Q: What does PBEsol give for a (001)-oriented film of SnTaTi (~7 Å thick, outermost Sn replaced by Sb)?
A: The calculated energy band gap is 0.00 eV.

Q: What does r²SCAN give for Sc8C2Bi3Pb (Amm2)?
A: The E_form is -0.85 eV/atom.

Q: What does PBEsol+DMFT give for a neutral Sr vacancy in SrCu3O4 (P4/mmm) (32-atom cell)?
A: The largest lasting magnetic moment of any d shell in the paramagnetic regime is 0.606 μ_B and the largest instantaneous d-shell magnetic moment is 0.926 μ_B.

Q: What does PBEsol give for a (010) slab of V₃Ti (Cmcm) (8.6 Å slab)?
A: The WF is 4.70 eV.

Task: estimate the r²SCAN result for a neutral platinum-on-iridium antisite defect in IrPtBaGe₂ (I4̄m2) (25-site supercell, all Δμ = 0 relative to the elemental phases) (remark: doubtful: it includes the strain energy of another functional's geometry).
Answer: formation energy 0.01 eV

When YScO3 (amorphous) is measured, the band gap is 6.0 eV (film).
Q: What does HSE03+SOC give for a (101̄1) slab of yttrium scandate (R3̄) (9.1 Å slab)?
A: The calculated energy band gap is 3.98 eV.

Measurements on Sr2SiO4 (phase not stated) find a formation enthalpy of -2304.5 kJ/mol (298 K).
Task: estimate the HSE06 result for Sr2SiO4 (P21/m).
Answer: E_form -3.06 eV/atom

Q: What does PBEsol give for InWO₄ (P2₁/c)?
A: The lowest zone-centre optic mode frequency (negative when imaginary) is 81.59 cm-1.

Task: estimate the PBEsol result for the (111) surface of Rb2PdF6 (Fm-3m) (19.8 Å film).
Answer: ionization potential 6.93 eV

Q: What does Hartree-Fock give for a neutral Cs vacancy in Cs2Pd2CoS4 (Fmmm) (36-atom cell)?
A: The total spin magnetic moment of the cell is 3 μ_B and the maximum spin magnetic moment on a single atom is 1.043 μ_B.

Q: What does PBEsol give for the (11-20) surface of Ti2PtNiAl2 (P-6m2) (8.7 Å film)?
A: The density of states within about 0.2 eV of the Fermi energy is 0.976 states/eV per atom.

Q: What does LDA give for Cs2SrSn2S4 (C2/m)?
A: The Voigt–Reuss–Hill shear modulus is 13.01 GPa, the polycrystalline Young's modulus (Hill) is 33.99 GPa, the ν_VRH is 0.306, the polycrystalline longitudinal sound velocity is 3.241 km s⁻¹ and the aggregate shear-wave velocity V_S is 1.713 km s⁻¹.